{"formula": "Cs3 F9 Li2 Pb1", "sg": "P3̄m1", "xc": "r2SCAN shifted to the HSE06 gap", "long-wavelength refractive index": 1.52, "high-frequency dielectric constant": 2.30, "n(589 nm)": 1.53, "double refraction at long wavelengths": 0.008, "optical birefringence at 589 nm": 0.009, "V-number": 60}
{"formula": "BaYAgTe3", "sg": "C2/m", "xc": "r2SCAN+rVV10 shifted to the HSE06 gap", "long-wavelength refractive index": 2.80, "high-frequency dielectric constant": 7.86, "n(589 nm)": 3.24, "double refraction at long wavelengths": 0.059, "optical birefringence at 589 nm": 0.086, "threshold energy for direct absorption of 1 per micrometer [eV]": 1.81}
{"formula": "Cs2 H6 Si1", "sg": "P3̄m1", "xc": "r2SCAN shifted to the HSE06 gap", "long-wavelength refractive index": 1.81, "high-frequency dielectric constant": 3.28, "n(589 nm)": 1.86, "double refraction at long wavelengths": 0.054, "optical birefringence at 589 nm": 0.063, "V-number": 25}
{"formula": "O9 Rh1 V3", "sg": "C2/c", "xc": "r2SCAN shifted to the HSE06 gap", "long-wavelength refractive index": 2.30, "high-frequency dielectric constant": 5.30, "n(589 nm)": 2.53, "double refraction at long wavelengths": 0.046, "optical birefringence at 589 nm": 0.079, "threshold energy for direct absorption of 1 per micrometer [eV]": 2.42}
{"formula": "Ag2 Na1 P1 Se4", "sg": "I4̄2m", "xc": "r2SCAN+rVV10 shifted to the HSE06 gap", "long-wavelength refractive index": 2.57, "high-frequency dielectric constant": 6.62, "n(589 nm)": 2.87, "double refraction at long wavelengths": 0.203, "optical birefringence at 589 nm": 0.233, "threshold energy for direct absorption of 1 per micrometer [eV]": 2.43}
{"formula": "Ge2 Hf1 O7 Sn1", "sg": "C2", "xc": "r2SCAN shifted to the HSE06 gap", "long-wavelength refractive index": 1.99, "high-frequency dielectric constant": 3.97, "n(589 nm)": 2.05, "double refraction at long wavelengths": 0.053, "optical birefringence at 589 nm": 0.054, "V-number": 25}
{"formula": "Fr2Fe3F8", "sg": "C2/m", "xc": "r2SCAN+U shifted to the HSE06 gap", "long-wavelength refractive index": 1.53, "high-frequency dielectric constant": 2.35, "n(589 nm)": 1.55, "double refraction at long wavelengths": 0.014, "optical birefringence at 589 nm": 0.015, "V-number": 58}
{"formula": "Ra2CeS4", "sg": "Pbam", "xc": "r2SCAN+rVV10 shifted to the HSE06 gap", "long-wavelength refractive index": 2.31, "high-frequency dielectric constant": 5.35, "n(589 nm)": 2.54, "double refraction at long wavelengths": 0.083, "optical birefringence at 589 nm": 0.170, "threshold energy for direct absorption of 1 per micrometer [eV]": 2.52}